bare NiSi(010), in the setting Pnma, whose b is the shortest axis versus amorphous SiO2 with 4.1 OH per nm², initial uptake of Mo(CO)6 with no inhibitor, at 10 Pa precursor
functional: transition-state theory on rev-vdW-DF2//r2SCAN+rVV10 (no better than guessing on published processes)
remark: this method missed its lab check on sticking probabilities; first steps on ideal surfaces, not a film's selectivity; one patch of a glass that a learned potential made; the slab has a lower form; this approach missed its lab check on selectivity
log10 of the uptake rate on NiSi(010) over that on SiO2 (150 °C): 7.3
log10 of the uptake rate on NiSi(010) over that on SiO2 (250 °C): 5.9
log10 of the uptake rate on NiSi(010) over that on SiO2 (350 °C): 4.8